Compound & System & Method & Remark & Result \\
\hline
bare Co(0001) surface & butylphosphonic acid adsorbed, 1.47 nm² surface unit cell, gas-phase pressure of 10 Pa & transition-state theory on rev-vdW-DF2//r2SCAN+rVV10 & this method missed its lab check on desorption & log10 of the equilibrium fractional coverage by the intact molecule, ignoring reactions (250 °C) -3.3 \\
the reaction SiI3N(CH3)2* → N(CH3)2* + SiI3* on Si-terminated Mo3Si(110) & - & RPBE//rev-vdW-DF2 & - & energy of the transition state relative to the gas-phase reactant 0.61 eV \\